At the r²SCAN+rVV10 level, the (131) orthorhombic BeCd2ZnAs8 surface (C222) (remark: may be polar) shows a surface energy of 0.7 J/m^2. According to r²SCAN, the (110) surface of HgAsP (I212121) has a surface energy of 0.4 J/m^2. According to r²SCAN, the (22-41) hexagonal V2MoN3 surface (P-62m) has a surface energy of 2.8 J/m^2. According to r²SCAN, the (10-11) surface of Ba3Ir2O9 (P63/mmc) has a surface energy of 0.6 J/m^2. According to r²SCAN+rVV10, the (001) monoclinic InAl5Sb6 surface (Cm) (remark: may be polar) has a surface energy of 0.8 J/m^2. At the r²SCAN level, the (20-21) surface of W3B2C2 (P63/mmc) shows a surface energy of 3.8 J/m^2. According to r²SCAN, the (10-12) surface of Al3BS6 (P63) has a surface energy of 0.4 J/m^2. At the r²SCAN level, the (20-3) monoclinic ZnGaGeN3 surface (P2_1) (remark: may be polar) shows a surface energy of 1.8 J/m^2. At the r²SCAN level, the (01-18) rhombohedral magnesium telluride surface (R-3m) shows a surface energy of 0.4 J/m^2. At the r²SCAN level, the (001) surface of Mo3C2 (Pmn21) shows a surface energy of 3.0 J/m^2. According to PBEsol, the (001) orthorhombic Mo6B5 surface (Amm2) has a surface energy of 3.1 J/m^2. According to r²SCAN+rVV10, the (001) triclinic LiMoOCl2F3 surface (P-1) has a surface energy of 0.1 J/m^2. At the r²SCAN level, the (221) tetragonal LaSeS surface (P4bm) (remark: may be polar) shows a surface energy of 0.6 J/m^2. At the r²SCAN+U level, the (0001) rhombohedral KFe2SbO6 surface (R-3) shows a surface energy of 0.3 J/m^2. According to r²SCAN+rVV10, the (10-11) hexagonal Rh3InBi2 surface (P6_3/mcm) has a surface energy of 1.1 J/m^2. At the r²SCAN+rVV10 level, the (110) sulvanite-type copper tantalum selenide surface shows a surface energy of 0.8 J/m^2. At the r²SCAN level, the (21-30) delta-AuSn surface shows a surface energy of 0.7 J/m^2. According to r²SCAN, the (01-12) surface of HfZr5N8 (R-3m) has a surface energy of 1.2 J/m^2. At the r²SCAN+rVV10 level, the (211) surface of SrCu2Sn2Te4 (Cm) shows a surface energy of 0.4 J/m^2. At the r²SCAN+rVV10 level, the (010) monoclinic Ga4(O2)F10 surface (C2/m) (remark: may be polar) shows a surface energy of 0.8 J/m^2. According to r²SCAN, the (100) tetragonal SrCa2PbSe4 surface (P4/mmm) has a surface energy of 0.4 J/m^2. According to r²SCAN, the (021) orthorhombic Mg2TiB6 surface (Pbam) has a surface energy of 2.2 J/m^2. According to r²SCAN, the (103) tetragonal MgBeSe2 surface (I-42d) has a surface energy of 0.7 J/m^2. At the r²SCAN level, the (101) tetragonal Zn3Ga9O16 surface (P-4m2) shows a surface energy of 0.9 J/m^2. At the r²SCAN level, the (001) orthorhombic Au2Be3 surface (Cmcm) shows a surface energy of 1.2 J/m^2. At the r²SCAN level, the (001) surface of CsAu2Zn2 (I4/mmm) (remark: perhaps lowered by a distortion) shows a surface energy of 0.3 J/m^2. At the r²SCAN+rVV10 level, the (103) surface of MgSb2S4 (Pnma) shows a surface energy of 0.4 J/m^2. At the r²SCAN level, the (100) monoclinic Ag2PtO3 surface (C2/m) shows a surface energy of 0.7 J/m^2. At the r²SCAN level, the (201) surface of CoAsTe (P213) (no spin) shows a surface energy of 1.1 J/m^2. According to r²SCAN+rVV10, the (021) monoclinic ScIn3Ti2Se10 surface (C2/m) has a surface energy of 0.5 J/m^2. At the r²SCAN+rVV10 level, the (102) tetragonal In2BrCl2 surface (P4/mmm) shows a surface energy of 0.0 J/m^2. At the PBEsol level, the (10-17) surface of Pt3Ga2 (R-3) shows a surface energy of 1.4 J/m^2.